Simulation summary

r²SCAN predicts that TlCu7S4 [P4/n] has a n(Tl 6s) per atom summed over filled states of 1.9, a mean energy of the filled thallium 6s states measured from the valence band edge of -5.30 eV, a n(Tl 6p) per atom summed over filled states of 1.0, a n(Cu 3d) per atom summed over filled states of 9.8, a mean energy of the filled copper 3d states measured from the valence band edge of -2.57 eV and a n(S 3p) per atom summed over filled states of 4.9.